HfZr4Se10 (C2/m) was studied in r²SCAN+D3(BJ), where its hole mass (harmonic mean over directions) equals 0.529 m_e.
Within LDA, Bi4 S2 Se1 Te3 (#8) (remark: doubtful: the gap is so narrow that the bands may be inverted) is found to have a hole mass (harmonic mean over directions) of 0.196 m_e.
Within LDA, Cd1 Ge1 K2 S3 Se1 (#8) (remark: doubtful) is found to have a hole mass (harmonic mean over directions) of 0.773 m_e.
At6 C3 In2 Lu4 (#12) was studied in r²SCAN+D3(BJ), where its hole mass (harmonic mean over directions) equals 0.181 m_e and its energy of mixing from Lu2CAt2 and In2CAt2 in the P-3m1 structure equals -15.76 meV/atom.
Bi2 Ca2 Cd1 (#36) was studied in r2SCAN, where its hole mass (harmonic mean over directions) equals 0.103 m_e.
Ga2 In1 N5 Sc2 (#12) was studied in TASK, where its hole mass (harmonic mean over directions) equals 0.672 m_e.
Within rVV10, a sheet of Nb3SBr7 (P3m1) (1 layer) is found to have a hole mass (harmonic mean over directions) of 4.309 m_e.
BaZrNb2O8 (P-3m1) was studied in r2SCAN, where its hole mass (harmonic mean over directions) equals 2.876 m_e.
CuMoO₄ (copper molybdate) (#63) was studied in HSE06 (remark: doubtful), where its hole mass (harmonic mean over directions) equals 3.579 m_e.
GaAl5P3Sb3 (Pmm2) was studied in r2SCAN, where its hole mass (harmonic mean over directions) equals 0.266 m_e, its shear modulus (Hill average) equals 41.44 GPa, its Young's modulus (Hill average) equals 103.7 GPa, its Poisson's ratio (Hill average) equals 0.251, its Vickers hardness (empirical estimate) equals 6.258 GPa and its longitudinal speed of sound in a polycrystal equals 5.775 km/s.
Within PBEsol, Br1 Cl3 Cs2 Yb1 (#71) (remark: doubtful) is found to have a hole mass (harmonic mean over directions) of 8.251 m_e.
Within TASK, a sheet of SrPbZn2O2S2 (P3m1) (1 layer) is found to have a hole mass (harmonic mean over directions) of 0.434 m_e.
A sheet of ordered Cd₀.₅Hg₀.₅Te (#14) (3 monolayers) was studied in LDA, where its hole mass (harmonic mean over directions) equals 0.981 m_e.
Hf3 O8 Sn1 (#3) was studied in r2SCAN (remark: doubtful), where its hole mass (harmonic mean over directions) equals 2.281 m_e.
Ag2 As1 S4 Tl1 (#23) was studied in r2SCAN, where its hole mass (harmonic mean over directions) equals 0.464 m_e.
Within r2SCAN, Ag1 Au3 Ca2 Ge2 S4 Se4 (#3) is found to have a hole mass (harmonic mean over directions) of 0.592 m_e.
Within rVV10, I6 Li2 Te1 (#148) is found to have a hole mass (harmonic mean over directions) of 1.700 m_e, a shear modulus (Hill average) of 9.21 GPa, a Young's modulus (Hill average) of 23.47 GPa, an elastic constant C11 of 35.20 GPa and an elastic constant C12 of 10.91 GPa.
Al1 As3 Sc4 Se3 (#25) was studied in r2SCAN (remark: doubtful), where its hole mass (harmonic mean over directions) equals 1.543 m_e.
Within BLYP, As1 I5 Pb4 (#12) is found to have a hole mass (harmonic mean over directions) of 0.333 m_e.
Cl3 I1 In2 Rb1 Tl1 (#6) was studied in HSE06, where its hole mass (harmonic mean over directions) equals 0.598 m_e, its shear modulus (Hill average) equals 3.09 GPa, its Young's modulus (Hill average) equals 8.30 GPa, its highest zone-centre vibration of the computed cell equals 136.6 cm⁻¹, its Poisson's ratio (Hill average) equals 0.343 and its longitudinal speed of sound in a polycrystal equals 1.796 km/s.
CdSnO₃ (cadmium metastannate) (#161) was studied in PBEsol, where its hole mass (harmonic mean over directions) equals 2.089 m_e, its shear modulus (Hill average) equals 71.72 GPa, its Young's modulus (Hill average) equals 187.6 GPa, its elastic constant C11 equals 296.5 GPa, its elastic constant C12 equals 144.0 GPa and its elastic constant C13 equals 109.4 GPa.
Ba2 Cd1 O2 S2 Zn1 (#156) was studied in PBEsol+D3(BJ) (remark: doubtful), where its hole mass (harmonic mean over directions) equals 0.560 m_e.
Al2 Ge2 O7 (#227) was studied in TM (remark: doubtful), where its hole mass (harmonic mean over directions) equals 0.904 m_e.
Cd1 Cs4 H2 Sb2 Zn1 (#6) was studied in LDA (remark: doubtful), where its hole mass (harmonic mean over directions) equals 0.393 m_e.